Calculated properties

Task: estimate the ωB97M-V//ωB97X-D3(BJ) result for the ionizing collision of an electron with a free TeF$_{5}$ molecule producing TeF$_{4}$ + F⁺ + 2e (remark: not checked against measurements).
Answer: thermochemical reaction threshold ΔE(0 K) 19.10 eV

Q: What does r2SCAN with HSE06 band edges give for the ruthenium interstitial in wurtzite BeO (remark: a lower state may be missing; less sure for a partly filled d or f shell; a charge may not be stable; an unsure finite-size correction; the carriers may be the host's own; the host's gap may be too narrow)?
A: The (5+/4+) level relative to the valence band maximum is 0.09 eV and the (5+/4+) level's depth below the conduction band minimum is 9.48 eV.

Q: What does DFT-r2SCAN give for an O atom (bonded to 1 In, 1 Ga and 2 Zn at 1.87 to 2.26 Å) in a-InGaZnO$_{4}$ (low density, 4.75 g/cc) (non-defective cell, melt-quench realization 8) (remark: such values missed their lab check; a learned potential made the glass)?
A: The C_Q(¹⁷O) is -4.11 MHz and the quadrupolar asymmetry parameter η$_{Q}$ is 0.66.

Task: estimate the DFT-r2SCAN result for interstitial Si in TiSi2 in Fddd (with a the shortest axis and c the longest) (remark: this method missed its lab check on diffusion in compounds).
Answer: migration barrier along the a axis 0.03 eV, activation energy for diffusion along a (formation + migration), stoichiometric crystal at 300 °C 2.37 eV, b-axis migration barrier 0.39 eV, E$_{f}$ + E$_{m}$ for diffusion along [010], stoichiometric crystal at 300 °C 2.73 eV, migration barrier along c 0.39 eV and c-axis diffusion activation energy Q, E$_{f}$ + E$_{m}$, stoichiometric composition at 300 °C 2.73 eV

Q: What does PW6B95-D3(BJ)//ωB97X-D3(BJ) give for the product complex of the gas-phase reaction Al(CH3CH(CH3)O)(CH3)2 + SiH3OH → Al(OSiH3)(CH3)2 + CH3CH(CH3)OH (singlet; second reactant: a molecular model of a lone silanol, in its smallest model; surface modeled: silica) (remark: not checked against measurements)?
A: The relative enthalpy at 298 K (vs. separated reactants) is -118.3 kJ/mol.

Task: estimate the PBEsol on rescaled r2SCAN geometries result for a suspended (101)-oriented film, 0.79 nm in thickness, of Al$_{3}$Ti in I4/mmm, #139 (D022 structure, 9 atomic layers, both faces Al-terminated and cut 0.87 Å above the next Al layer, 300 K, current along [1-1-1]) (remark: not checked against measurements).
Answer: ballistic-limit G/W 3.97 G₀/nm, ballistic conductance per unit cross-sectional area 0.392 ×10¹⁵ S/m², Sharvin conductance per unit area relative to the bulk value 0.762 and conductivity ratio σ/σ$_{bulk}$ assuming equal, constant relaxation times 0.550

Q: What does ωB97X-D3(BJ) give for gaseous POCl3⁺ (doublet, cation of: phosphoryl chloride)?
A: The q$_{Hirshfeld}$(P) is 0.47 e, the q$_{Hirshfeld}$(O) is -0.02 e, the minimum Hirshfeld charge on a single Cl atom is 0.17 e, the maximum Hirshfeld atomic charge q$_{max}$(Cl) is 0.20 e, the Hirshfeld N$_{α}$ − N$_{β}$ for the P atom is 0.04 and the Hirshfeld N$_{α}$ − N$_{β}$ for the O atom is 0.82.

Task: estimate the r2SCAN+rVV10 result for CO$_{2}$ adsorbed at the a-Si$_{3}$N$_{4}$ surface with 4.3 nm⁻² NH$_{2}$ and 4.3 nm⁻² NH (intact molecule, surface coverage 0.86 nm^-2) (remark: one small patch, and a learned potential made the glass; the surface is metastable, as it has a lower form; at best metastable, as a reacted form is lower in r2SCAN+rVV10).
Answer: total Bader charge summed over the adsorbate atoms, net of nuclear charge -0.05 e and vacuum level shift ΔE$_{vac}$ due to adsorption 0.14 eV

Q: What does ωB97M-V//ωB97X-D3(BJ) give for gaseous CF3CF=CH2 (name: 2,3,3,3-tetrafluoropropene)?
A: The C 2p AO contribution to the ionized MO (vertical ionization) is 77 %, the F 2p AO contribution to the ionized MO (vertical ionization) is 18 %, the proportion of the orbital vacated on vertical ionisation lying outside the occupied shells of the free atoms is 5 % and the rms radius of the hole orbital for vertical ionization is 1.4 Å.

Task: estimate the RPBE//rev-vdW-DF2 result for the reaction RhH(PF3)4* → RhH(PF3)3* + PF3* on Rh(111) (remark: no saddle was found on the path).
Answer: highest energy on the proposed pathway, relative to the vapour-phase reactant 1.43 eV

Q: What does RPBE//rev-vdW-DF2 give for the reaction AlF2* → AlF* + F* on Al-terminated Al3Ta(110) (remark: this method puts whole depositions too far uphill)?
A: The reaction energy with each species adsorbed separately is 0.56 eV.

Q: What does DD-PBE0 give for an O vacancy holding one H in amorphous In-Zn oxide (In:Zn = 1:1) (remark: a learned potential made the glass; not checked against measurements; only 9 of 21 sites gave a value; in r2SCAN it would probably ionise first at some sites)?
A: The spread (1σ) over sites in the smallest single-hop diffusion barrier of H among the cations, charge state +1 is 0.50 eV.

Task: estimate the r2SCAN+rVV10 result for one NH3 molecule in glassy phosphosilicate network of composition Si$_{32}$P$_{4}$O$_{74}$ with 0.125 P atoms per Si (guest in the ring of 11 Si, 1 P and 12 O forming one cell's bottleneck, centered 1.79 Å from the nearest atom of the guest-free glass, with a closest N–Si contact of 1.94 Å) (remark: not checked against measurements; the glass is a bond-switching model).
Answer: permeation activation energy E$_{P}$ (maximum along the most favorable pathway through the glass, measured from the free gas) 0.08 eV, migration barrier from the lowest-energy site to the highest saddle point on the most favorable path through the glass 0.79 eV and ZPVE contribution to the permeation energy barrier 0.16 eV

Q: What does DFT-HSE06 give for a mercury-on-silicon substitution in 4H-SiC in P6$_{3}$mc, #186 (hexagonal Si site, spin moment 2 μB in charge state 0 and 1 μB in charge state -1) (remark: the carrier changes its orbital on the way; such barriers missed their lab check, and real ones can be far lower)?
A: The Marcus activation energy for hole capture by the defect in charge state -1 is 0.53 eV.

Task: estimate the LAK on r2SCAN geometries result for an O atom (bonded to 1 In, 1 Ga and 1 Zn; to 2 In, 1 Ga and 1 Zn without the defect; 2.60 Å from the defect) at an O vacancy (charge +2; the missing O was bonded to 1 In, 1 Ga and 1 Zn; nearest metals Zn at 2.2 Å, In at 2.2 Å, Ga at 2.3 Å, Zn at 3.3 Å and In at 3.4 Å) in a-In–Ga–Zn–O with cation ratio In:Ga:Zn = 4:2:3 (remark: such values missed their lab check; a learned potential made the glass).
Answer: C_Q(¹⁷O) 4.53 MHz

Q: What does r2SCAN+rVV10 give for rock salt Al0.75Sc0.25N with Mg on 4.17% of the cation sites and O on 4.17% of the anion sites (stress-free, one quasi-random Al34Sc12Mg2N46O2 cell)?
A: The effective coordination number of O is 5.7, the mean bond distance of O to its bonded neighbours is 2.138 Å, the effective coordination number of N is 5.8 and the mean bond distance of N to its bonded neighbours is 2.076 Å.

Q: What does ωB97M-V//ωB97X-D3(BJ) give for the gas-phase dissociative electron attachment e⁻ + VO(OiPr)2 → V(OiPr)2⁻ + O (remark: not checked against measurements)?
A: The thermochemical reaction threshold ΔE(0 K) is 5.35 eV.

Q: What does PBEsol on r2SCAN+rVV10 geometries give for the Al(111)/w-Al$_{0.67}$Sc$_{0.33}$N(0001)/Al(111) capacitor in short circuit (8 cation planes thick, ordered alloy with zigzag chains of the rarer cation, fcc Al strained to fit the film, abrupt single-domain model, with 1/3 O added for each outermost cation at its top interface) (remark: not checked against measurements; an electrode reconstructed; such voltages were far off in lab checks, mostly with the wrong sign)?
A: The top-minus-bottom electron barrier asymmetry at D = 0, expressed as a voltage is 0.37 V.

Task: estimate the r2SCAN on r2SCAN+rVV10 geometries result for a C atom (bonded to 3 H and C; one of 3 alike) of intact adsorbed (2,4-dimethylpentadienyl)(ethylcyclopentadienyl)ruthenium on Ru(0001) slab with an ordered (2×2) overlayer of O adatoms in threefold hcp positions (¼ monolayer) (coverage = 0.99/nm2) (remark: the hole is probably overscreened in this small cell).
Answer: Bader charge of C with the core hole (hole charge included) -1.14 e and adsorbate's uptake of Bader electrons in response to core ionisation (overstates the charge transfer) 0.44

Q: What does DD-r2SCAN give for a copper-on-hafnium substitution in monoclinic HfO$_{2}$ in P2$_{1}$/c, #14 (total spin moment of 2 μB in the -1 charge state and 1 μB in the -2 charge state, with a metastable structure in the -2 charge state) (remark: the spin is unsure; the host also self-traps holes; such barriers missed their lab check, and real ones can be far lower)?
A: The Marcus activation energy for hole capture by the defect in charge state -2 is 0.33 eV.

Task: estimate the r2SCAN with HSE06 band edges result for a sodium-on-lanthanum substitution in hexagonal La$_{2}$O$_{3}$ (remark: a further charge may be stable).
Answer: highest stable defect charge state 0.00 e and q$_{min}$ (lowest stable charge state) -2 e

Task: estimate the harmonic transition-state theory on RPBE//rev-vdW-DF2 result for the reaction CH* → C* + H* on Si-terminated PtSi(011) (axes b < a < c) (remark: the surface itself rearranges).
Answer: log10 of the forward rate constant in s⁻¹ at 200 °C -8.9, log10 of the forward rate constant in s⁻¹ at 300 °C -5.0, log10 of the forward rate constant in s⁻¹ at 400 °C -2.3 and base-10 logarithm of the per-site reverse rate constant in s⁻¹ at 300 °C and unit coverages -0.4

Q: What does ωB97X-D3(BJ) give for the reactant complex of the gas-phase protolysis WF6 + N2H4 → W(NH2NH)F5 + HF (singlet)?
A: The H–F separation for the bond created by the reaction is 2.22 Å and the Mayer bond order of the H–F bond formed in the reaction is 0.00.

Q: What does dielectric-dependent range-separated hybrid r2SCAN give for a vacancy of Se in free-standing monolayer InSe (remark: such values missed their lab check)?
A: The acceptor ionization energy (0/-) is 2.60 eV, the (0/-) level's depth below the conduction band minimum is 0.58 eV, the CTL (0/-1) w.r.t. vacuum is -4.35 eV, the (-/2-) level relative to the valence band maximum is 3.35 eV, the (-/2-) level's depth below the conduction band minimum is -0.17 eV and the CTL (-1/-2) w.r.t. vacuum is -3.60 eV.

Task: estimate the RPBE on r2SCAN geometries result for a single interstitial Ti atom in a-Ta$_{4}$N$_{5}$ (seeded in the largest open-volume sites and relaxed, site-averaged) (remark: the same calculation in r2SCAN missed its lab check; a learned potential made the glass; some hops end in hardly any well; single hops understate the barrier to diffusion).
Answer: smallest single-jump activation barrier 1.51 eV and dissolution energy at the saddle point of the lowest-barrier hop, relative to bulk Ti 0.15 eV

Task: estimate the HISS result for an O vacancy with added S near the interface of amorphous SiO2 on amorphous InGaZnO4 (0.8 Å into the amorphous InGaZnO4 from interface 1) (remark: one site in one model; the same calculation in HSE06 missed its lab check).
Answer: defect level (+2/0) above E$_{V}$ of a-InGaZnO$_{4}$ 2.35 eV

Q: What does RPBE + dilute-defect thermodynamics give for the aluminum vacancy in CuAl in C2/m, #12 (Al sublattice 4i, first neighbor Cu, first-neighbor distance 2.50 Å, cell choice β = 125°) (remark: not checked against measurements)?
A: The effective energy of formation of the defect at low temperature, stoichiometric crystal is 1.37 eV.

Q: What does RPBE on r2SCAN geometries give for vacancy-assisted nickel migration in WC in P$\bar{6}$m2, #187 (substitutional on the W site, paired with V_W) (remark: the same calculation in r2SCAN missed its lab check)?
A: The E$_{a}$ for diffusion at constant c$_{v}$ is 2.80 eV.

Q: What does ωB97M-V//ωB97X-D3(BJ) give for the gas-phase dissociation ZnMe(NC4H8)⁺ → ZnMe + NC4H8⁺ (rearranged) (ligand: pyrrolidino) (remark: not checked against measurements)?
A: The ΔE of dissociation at 0 K is 1.06 eV.

Q: What does DFT-PBEsol give for HfO$_{2}$:Sn (Pca2₁, Sn on 12.5% of cation sites) (fully relaxed, single Hf$_{28}$Sn$_{4}$O$_{64}$ SQS) (remark: not checked against measurements)?
A: The tr(ε$_{∞}$)/3 is 5.14.

Task: estimate the PBE0-D3(BJ)//ωB97X-D3(BJ) result for gaseous Co(NO) (name: nitrosylcobalt) (remark: not checked against measurements; the double hybrid and the other functionals disagree; a ground state's spin is unsure; lacks the spin-orbit correction).
Answer: IP_ad 7.22 eV

Q: What does rev-vdW-DF2 give for an ordered monolayer of the thiol C4H10S (R-SH → RS* + ½ H2, R = butyl) on bare Cu(100) (3.94 molecules per nm², 1 per cell) (remark: this kind of calculation missed its lab check; without the metal adatoms that real thiolates bind; such changes were mostly too negative)?
A: The WF shift vs. uncoated substrate is -1.62 eV.